When Sc6Ir5Ga [Immm] is calculated with DFT-r2SCAN, the second-order elastic constant C44 is 87.2 GPa, the second-order elastic constant C55 is 53.7 GPa and the second-order elastic constant C66 is 87.8 GPa.

We ran DFT-r2SCAN on Ti10Sn6B [P-31m] and found that its second-order elastic constant C11 is 226 GPa, its second-order elastic constant C12 is 89.2 GPa, its second-order elastic constant C13 is 57.2 GPa, its second-order elastic constant C33 is 199 GPa, its second-order elastic constant C44 is 68.0 GPa and its second-order elastic constant C15 is 19.4 GPa.

When Ca(O2)2 [P2/m] is calculated with r2SCAN+rVV10, the second-order elastic constant C11 is 166 GPa, the second-order elastic constant C12 is 47.9 GPa, the second-order elastic constant C13 is 12.9 GPa, the second-order elastic constant C22 is 149 GPa, the second-order elastic constant C23 is 7.8 GPa and the second-order elastic constant C33 is 31.2 GPa.

When Sr3Zn2Ge4 [C2/m] is calculated with DFT-r2SCAN, the second-order elastic constant C44 is 43.2 GPa, the second-order elastic constant C55 is 42.4 GPa, the second-order elastic constant C66 is 42.9 GPa, the second-order elastic constant C15 is -6.4 GPa, the second-order elastic constant C25 is -7.7 GPa and the second-order elastic constant C35 is -13.6 GPa.